Calculated properties

amorphous In-Ga-Zn oxide (In:Ga:Zn = 1:3:2), O atom (bonded to 1 Ga and 2 Zn at 1.80 to 1.97 Å), defect-free, quenched sample 2 / r²SCAN (remark: such values missed their lab check; a learned potential made the glass; the sign means little, as η is near 1) / C_Q(¹⁷O): -4.23 MHz / EFG asymmetry parameter η: 0.91
OH-terminated m-ZrO2(-111) (4.5 bridging OH nm⁻²), N atom (in C6H4N3; bonded to 2 N, and to Zr of the surface) of reacted benzotriazole (split into C6H4N3 (on Zr) and H (on O)), areal coverage of 0.75 per square nanometer / PBEsol ΔSCF on r2SCAN+rVV10 geometries (remark: not checked against measurements; other products may be lower) / core-level N 1s binding-energy shift (relative to N bonded to 2 N in gaseous benzotriazole): -1.12 eV
intermediate in the aqueous oxidation of the Si-Si bond of SiF2-Si on an edge of a ten-atom cage cut from silicon and capped with H, as on a (100) face (a cluster model of silicon) by peracetic acid, 3 further explicit waters, etchant at 1 mol/L, multistep oxidation; at this point: adduct / B3LYP-D4/C-PCM / Si-Si bond distance (bond to the leaving group): 2.352 Å / interatomic distance between Si and O in the new bond: 1.881 Å / angle between the newly formed bond and the leaving-group bond: 94 deg
AlH(CH3)2···AlH2Cl product complex formed by gas-phase ligand exchange between Al(CH3)2Cl and AlH3, spin singlet / r2SCAN-D4//ωB97X-D3(BJ) (remark: not checked against measurements) / relative enthalpy ΔH at 298 K (isolated reactants taken as zero): -138.3 kJ/mol
baddeleyite-type HfO2, V_Hf–Si_Hf, charge -3, spin 1/2, about C1 symmetry, nucleus: Hf with 7 O at 2.04 to 2.27 Å, 4.28 Å from the atom with the most spin / r2SCAN on HSE06 geometries / Voronoi atomic spin population ρ: 0.001 electrons
diamond cubic Si, Se_Si–Sb_Si, total magnetic moment 0 μB for q = +1 and 1 μB for q = 0 / DD-r2SCAN (remark: it has rearranged away from the named sites; such values missed their lab check) / luminescence band width at 0 K for capture of an electron by the defect with charge +1: 0.07 eV / 0 K emission peak width (FWHM) for capture of a VBM hole by the 0 charge state: 0.08 eV
clean Ru(0001), reaction HfCp(NMe2)3 → Hf(C5H5)(NMe2)2* + NMe2* (HfCp(NMe2)3 = (cyclopentadienyl)tris(dimethylamido)hafnium) at a full inhibitor layer of 1,2,4-triazole (bound by triazole → C2H3N3*; 3.8 per nm²), in-plane cell area 1.57 nm², pressure of the gas 10 Pa / transition-state theory on rev-vdW-DF2//r2SCAN+rVV10 (remark: not checked against measurements; a structure isn't fully relaxed; from a constrained structure, not a true saddle; the final products' energy is unknown; the inhibitors move aside, over an unknown barrier; with estimated vibrations) / log10 of the net rate per site in s⁻¹ at 150 °C, ignoring competing reactions: -31.4 / log10 of the net rate per site in s⁻¹ at 250 °C, ignoring competing reactions: -26.8 / log10 of the net rate per site in s⁻¹ at 350 °C, ignoring competing reactions: -23.6
bulk ScF3 in Pm-3m, etch reaction ScF3(s) + 3 HI(g) → ScI3(g) + 3 HF(g) / ωB97M-V//r2SCAN+rVV10 (remark: only r2SCAN+rVV10 has a lab check's verdict) / overall reaction energy per removed atom: 4.52 eV
polar orthorhombic (Pca21) Hf0.5Zr0.5O2 with Mg on 3.12% of the cation sites and W on 3.12% of the cation sites, stress-free, one quasi-random Hf15Zr15MgWO64 cell, single domain, axis 1 the long one and 3 along the polarization as counted from fluorite / r2SCAN+rVV10 (remark: not checked against measurements) / piezoelectric modulus e33: -1.60 C/m2 / piezoelectric modulus e31: -2.02 C/m2 / piezoelectric modulus e32: -1.71 C/m2 / piezoelectric modulus e15: -0.32 C/m2 / piezoelectric modulus e24: 0.66 C/m2
amorphous oxide with a metal composition of In:Ga:Zn = 10:1:1, O atom (bonded to 3 In; 2.87 Å from the defect) at an O vacancy holding one H (charge +1; as H on metal; the missing O was bonded to 3 In; nearest metals In at 1.8 Å, In at 2.2 Å, In at 2.3 Å, In at 3.2 Å and In at 3.6 Å) / r²SCAN (remark: not checked against measurements; a learned potential made the glass; without the cell's charged background, about 0.2 eV higher per unit of positive charge; with the core hole its sign may differ) / initial-state oxygen 1s core-electron binding energy minus its mean value in the film without defects: 0.37 eV / initial-state O 1s core-level binding energy shift relative to the same atom in the defect-free structure: 0.12 eV
alpha-quartz SiO2 in P3221, interstitial O, net spin 1 μB at charge -1 and 0 μB at charge -2, in a metastable form at charge -1 / r²SCAN (remark: such barriers missed their lab check, and real ones can be far lower) / height of the crossing point above the initial-state minimum in the configuration coordinate diagram, electron capture at q = -1: 0.09 eV / nonradiative electron capture barrier in the Marcus approximation, charge state -1 before capture: 0.13 eV / nonradiative hole capture barrier in the Marcus approximation, charge state -2 before capture: 0.40 eV
In3S4 in Fd-3m, r2SCAN structure / r2SCAN with spin–orbit coupling + Boltzmann transport with a constant mean free path (remark: the same calculation in r2SCAN missed its lab check) / apparent carrier concentration from the magnitude of the mean Hall coefficient at 295 K: 0.697 ×10²² cm⁻³ / Hall-effect mobility at 295 K per nm of carrier mean free path: 3.76 cm²/(V s)
amorphous oxide with a metal composition of In:Ga:Zn = 2:1:1, In atom (neighbours O at 2.12, 2.16, 2.20 and 2.27 Å; nearest metal Ga at 3.18 Å; 2.02 Å from the defect) with the most spin in its sphere at an O vacancy (charge +1; the missing O was bonded to 2 In and 1 Ga; nearest metals In at 2.0 Å, In at 2.1 Å, Ga at 2.8 Å, Zn at 3.7 Å and Ga at 3.8 Å) / LAK on r2SCAN geometries (remark: not checked against measurements; a learned potential made the glass; the isotropic part lacks core polarization; this form is never the stable one in HSE06) / ¹¹⁵In hyperfine tensor average (Axx + Ayy + Azz)/3: 4073 MHz / ¹¹⁵In hyperfine coupling tensor principal component (smallest in magnitude): 3977 MHz / ¹¹⁵In hyperfine interaction along the principal axis of second-strongest coupling: 3983 MHz / ¹¹⁵In hyperfine interaction along the principal axis of strongest coupling: 4260 MHz
clean Cu(111), one impact of a neutral 25 eV Ne atom, normal incidence, aimed 0.1 Å from the topmost Cu atom, impact parameters 0.10 Å to top-layer Cu and 1.36 Å to Cu lying 2.1 Å below the top, slab temperature 0 K, depth measured from the topmost host atom (negative above it) / r2SCAN molecular dynamics (remark: the pseudopotentials make the closest collision's repulsion too low; one trajectory, not a mean) / kinetic energy carried by the projectile 30.9 fs into the trajectory: 8.09 eV / kinetic energy carried by the projectile 38.2 fs into the trajectory: 8.29 eV / kinetic energy carried by the projectile 45.5 fs into the trajectory: 8.31 eV
zincblende Ge0.5Si0.5, point defect Mg_Ge / r2SCAN with HSE06 band edges (remark: a charge may not be stable) / E(0/-) - E_VBM: 0.42 eV / E_CBM - E(0/-): 0.67 eV
dissociative attachment process e + ZrHF → F + ZrH⁻ in the gas phase / r2SCAN-D4//ωB97X-D3(BJ) (remark: not checked against measurements) / thermodynamic threshold energy at 0 K: 6.08 eV
a-Al2O3 with a surface OH coverage of 7.2 per nm², reaction [C6H13S]* + MoCl5 → Cl* + [C6H13S]MoCl4 at a full inhibitor layer of hexanethiol (bound by HexSH + OH* → C6H13S* + H2O; 4.5 per nm²), less one molecule per cell,, 1.11 nm² periodic slab model / HSE06-D3(BJ)//r2SCAN+rVV10 (remark: not checked against measurements; one patch of a glass that a learned potential made; the separated products may be too high; the slab has a lower form) / reaction energy from the separated reactants to the separated products: -0.16 eV
isolated neutral Co–Br atom pair, energies in the center-of-mass system, collision at zero impact parameter, lowest state found / scalar-relativistic ωB97M-V (remark: not checked against measurements) / classical turning point at 1 eV: 1.688 Å / classical turning point at 3 eV: 1.617 Å / classical turning point at 10 eV: 1.462 Å / classical turning point at 30 eV: 1.255 Å / classical turning point at 100 eV: 1.006 Å / classical turning point at 300 eV: 0.794 Å
nitrogen incorporated in place of oxygen in a low-density amorphous InGaZnO4 network (mass density 5.24 g/cm³), O site originally coordinated by Ga (1.91 Å), Zn (1.95 Å) and In (2.17 Å) / r²SCAN (remark: a learned potential made the glass; not checked against measurements, and a related check on crystals missed; one site in one model) / reaction energy ΔE for V_O (charge 0) + ½N2 → filled site (charge -1) with EF at the conduction band minimum (negative if favourable): -0.32 eV / reaction energy ΔE for V_O (charge +2) + ½N2 → filled site (charge -1) with EF at the conduction band minimum (negative if favourable): -0.85 eV
HF adsorbed on β-Si3N4(0001) with 6.0 Cl and 6.0 NH per nm², coverage 0.67 per nm², reacted: split into F (on Si) and HCl (with Cl from the surface, unbound), 1 F-H bond opened / r2SCAN+rVV10 (remark: not checked against measurements; other products may be lower) / ΔE_ads, reactive, from the gas phase (exothermic < 0): -0.85 eV
gas-phase reaction e + CFBrI → CFBr + I⁺ + 2e / r2SCAN-D4//ωB97X-D3(BJ) (remark: not checked against measurements) / thermodynamic threshold energy at 0 K: 11.93 eV
bare (10-10) surface of AlN, ordered monolayer of the thiol C18H38S (R-SH → RS* + H*, R = octadecyl, H* on a surface anion), molecular coverage 3.24 nm⁻², 1 per periodic cell / rev-vdW-DF2 (remark: this kind of calculation missed its lab check; such tilts were far too large) / cant angle of the chains from the surface normal: 52 deg
gas-phase reaction Si(CH3)3(NHSi(CH3)3) + SiH(OSiH3)3 → SiH(CH3)3 + Si(CH3)3(NHSi(OSiH3)3), second reactant: a molecular model of a hydride; surface modeled: silica / ωB97X-D3(BJ) / activation entropy at 298 K and 1 bar relative to the separated reactants on the singlet surface: -241.5 J/(mol K) / ΔE_ZPE (singlet TS minus separated reactants): 11.0 kJ/mol
Al5Mo in R-3c, randomly placed Al vacancies, 6.2 per 100 lattice sites, or 8% of the Al sites / GGA-PBEsol (remark: many defects may have changed form on relaxing) / ρ: 4.11 g/cc / volume change relative to the perfect crystal with the same number of lattice sites (uncertainty at least 0.5 percentage points): -1.8 %